When K3ScCl6 (R-3, No. 148) is calculated with MACE-MPA-0 (machine-learned potential), the incompressibility is 16 GPa. We ran DFT (PBEsol) on La2Pd2GaAs (P-6m2, No. 187) and found that its incompressibility is 91 GPa.